Crystal, Symmetry, System, Method, Remark, Result
nickel monoaluminide, No. 221, "W_Al at the (110) APB, R = 1/2[1-11], after in-plane sliding away from the ideal structure", DFT-r2SCAN, not checked against measurements, "segregation energy (on the site nearest the fault plane, negative if bound) -0.283 eV"
tungsten silicide, -, "(3 2 -1) free surface, C11b structure, unreconstructed, vicinal to (110), lowest-energy edge termination in PBEsol at midway chemical potentials, whose least coordinated atom is Si with 5 neighbours, stoichiometric", RPBE on rescaled PBEsol geometries, not checked against measurements, work function 4.34 eV
tetragonal (P42/nmc) ZrO2 with Er on 12.5% of the cation sites and compensating vacancies on 3.12% of the O sites, -, "stress-free, one quasi-random Zr28Er4O62 cell", DFT-HSE06, not checked against measurements, mean optical permittivity 4.60
the reaction Al(CH2CHCH2)(C2H5)2* → Al(CH2CHCH2)(C2H5)* + C2H5* on Al/Rh-terminated RhAl(110), -, -, RPBE//rev-vdW-DF2, this method puts whole depositions too far uphill; a bond is so stretched that an adsorbate may be little more than its pieces, reaction energy (each species adsorbed separately) -0.41 eV
SiGe (F-43m) with Bi on 3.7% of the Ge sites (8.7×10²⁰ cm⁻³), -, "ordered alloy, periodic array of neutral dopants, at the undoped r2SCAN lattice, no spin-orbit coupling", LAK on r²SCAN geometries, not checked against measurements, theoretical band gap of the undoped host 1.111 eV
CH3CCH* on Co(0001), -, -, optB88-vdW//rev-vdW-DF2, the same calculation in rev-vdW-DF2 missed its lab check on binding energies, harmonic free energy of adsorption at 10 Pa (200 °C) -1.37 eV; harmonic free energy of adsorption at 10 Pa (300 °C) -1.10 eV; harmonic free energy of adsorption at 10 Pa (400 °C) -0.84 eV
Zn substituting for one Ti atom at a depth of 1.0 Å in Si-terminated C54 TiSi2(111), -, a < b < c setting, RPBE on rescaled rev-vdW-DF2 geometries, the same calculation in rev-vdW-DF2 missed its lab check on pure metals; the clean surface is partly reconstructed, "substitution energy (Zn taken from solid Zn, Ti returned to solid Ti) 2.08 eV; segregation energy (from the like site 4.7 Å deep, negative if this site is favored) -1.22 eV"
wurtzite AlN, P63mc, "Li on Al's site next to a vacancy of N, in its lowest form at each charge", DFT-HSE06, not checked against measurements, "relaxation volume (charge -1, Fermi level at the valence band top) 0.6 Å³; relaxation volume (charge -1, Fermi level at the conduction band bottom) -6.4 Å³; slope of the formation energy with tensile biaxial strain in the (001) plane (charge -1, Fermi level at the valence band top) -143 meV/%; slope of the formation energy with tensile strain under uniaxial stress along [100] (charge -1, Fermi level at the valence band top, minimum over orientations) -59 meV/%; slope of the formation energy with tensile strain under uniaxial stress along [100] (charge -1, Fermi level at the valence band top, maximum over orientations) -34 meV/%"
SnCa, No. 63, "at the r2SCAN equilibrium geometry, lattice constants ordered c < a < b", HSE06 + Boltzmann transport with a constant relaxation time, the same calculation in r2SCAN missed its lab check on Hall coefficients for a constant mean free path; a component's sign depends on the scattering that is assumed, ordinary weak-field Hall coefficient at 295 K (negative if electron-like) (field along a) -9.12 ×10⁻¹⁰ m³/C; ordinary weak-field Hall coefficient at 295 K (negative if electron-like) (field along b) 7.32 ×10⁻¹⁰ m³/C; ordinary weak-field Hall coefficient at 295 K (negative if electron-like) (field along c) 0.990 ×10⁻¹⁰ m³/C; ordinary weak-field Hall coefficient at 295 K (negative if electron-like) (averaged over directions) -0.269 ×10⁻¹⁰ m³/C
(101) face of low cristobalite (SiO2) bearing 4.9 F atoms per nm², -, "etch step (*O)SiF3 + H2O(g) → *OH + SiF3(OH)(g) (H2O breaking the last Si-O back bond; once the site has reacted with 2 HF), cell area 1.63 nm²", RPBE//r²SCAN+rVV10, r2SCAN+rVV10 missed its lab check on barriers, activation barrier (from the adsorbed state) 1.23 eV; transition-state energy (relative to the separated reactants) 1.21 eV; reverse barrier (from the adsorbed products) 1.38 eV
gas-phase electron-impact dissociative ionization MoOI2 + e⁻ → O⁺ + MoI2 + 2e⁻, -, -, CCSD(T)//ωB97X-D3(BJ), not checked against measurements; some of this molecule's thresholds have a large triples correction, thermochemical threshold energy at 0 K 20.23 eV
disilicon dinitride oxide, No. 36, "N–vacancy complex (NO–VO), charge 0, spin 1/2, about Cs symmetry, nucleus: Si with 1 O at 1.62 Å and 3 N at 1.72 to 1.73 Å, 3.85 Å from the atom with the most spin, mean of 2 alike", DFT-HSE06, the isotropic part lacks core polarization, isotropic ²⁹Si hyperfine coupling a 1.31 MHz; axial ²⁹Si hyperfine coupling b (A∥ = a + 2b) -0.30 MHz
"hydroxylated α-Al2O3(0001), with 5.1 terminal OH and 5.1 bridging OH per nm²", -, "band of the bend of OH bonded to Al (mixed with the antisymmetric Al-O stretch of OH bonded to three Al; bend of OH bonded to three Al; 7 modes per cell), 1.4 nm² cell", rev-vdW-DF2, such values missed their lab check in r2SCAN+rVV10, harmonic wavenumber (intensity-weighted mean) 672 cm-1
hydroxylated m-HfO2(-111) with terminal and bridging OH coverages of 2.3 and 2.3 nm⁻², -, "F atom (bonded to Mo; F-Mo 1.86 Å) of intact adsorbed MoF6, coverage 0.76 × 10¹⁴ cm⁻²", r²SCAN+rVV10, "partly dissociated, with a bond stretched by over 18%", height above the adsorbate-free surface's top heavy atom 2.2 Å
NH2NH on Mo(110) with 10.7 preadsorbed O atoms per nm², -, supercell area of 1.12 nm², RPBE//rev-vdW-DF2, the same calculation in rev-vdW-DF2 missed its lab check on clean surfaces; the layer has a lower arrangement that the search missed, formation energy (against NH3(g) and H2(g)) 0.73 eV; change in adsorption energy from the clean surface (positive if weaker) 0.17 eV
"Rh growth on Rh(111) by thermal ALD with successive exposures to (1,5-cyclooctadiene)(cyclopentadienyl)rhodium, NH3 and H2", -, "doses: 10 Pa for 2 s then 100 Pa for 10 s then 100 Pa for 10 s, with 5 s purges, cod: 1,5-cyclooctadiene", a mean-field microkinetic model on optB88-vdW//rev-vdW-DF2 (worse than guessing on published processes), "this model missed its lab check; the model has no sink for the precursor's carbon, so any that stays limits growth; self-limited growth, with solid C favoured", net Rh growth per cycle (300 °C) 1.3 atoms/nm²